| Compound | Space group | Theory | Remark | Result |
|---|---|---|---|---|
| YLu3Co4 | Cm | r2SCAN meta-GGA | - | DOS within ~0.4 eV of EF 1.011 states/eV per atom; highest Gamma-point phonon wavenumber of the calculated cell 287.6 cm-1; formation energy referenced to the Cmcm phases of YCo and LuCo 3.244 meV per atom |
| CdSiBr6 | R-3 | r2SCAN meta-GGA | without LO-TO splitting | highest phonon wavenumber at q = 0 (without LO–TO splitting) 297 cm-1 |